Simulation summary

a mean-field microkinetic model on RPBE//rev-vdW-DF2 (worse than guessing on published processes) predicts that thermal ALD of Rh on Rh(111) from Rh(CH2CHCH2)3, then CH3OH (doses: 10 Pa for 2 s then 100 Pa for 10 s, with 5 s purges) (remark: this model missed its lab check; the model has no sink for the precursor's carbon, so any that stays limits growth; no growth of Rh; that may be false, as this functional puts deposition too far uphill) has a net areal density of Rh atoms added per cycle at 100 °C of 0.00 atoms/nm², a net areal density of Rh atoms added per cycle at 200 °C of 0.00 atoms/nm², a net areal density of Rh atoms added per cycle at 300 °C of 0.00 atoms/nm² and a net areal density of Rh atoms added per cycle at 400 °C of 0.00 atoms/nm².

a mean-field microkinetic model on rev-vdW-DF2 (worse than guessing on published processes) predicts that thermal ALD of RhSi on Si-terminated MnP-type RhSi(011) (axes b < a < c) from Rh(acac)(CO)2, then SiH3CH3 (doses: 10 Pa for 2 s then 100 Pa for 10 s, with 5 s purges, acac: acetylacetonate) (remark: this model missed its lab check; growth from the precursor alone may be false; the precursor already loosens a ligand as it lands; the model has no sink for the precursor's carbon, so any that stays limits growth; no growth of RhSi, with solid SiO2 favoured; that may be false, as this functional puts deposition too far uphill) has a net areal density of Rh atoms added per cycle at 400 °C of 0.00 atoms/nm² and a net areal density of Si atoms added per cycle at 400 °C of 0.00 atoms/nm².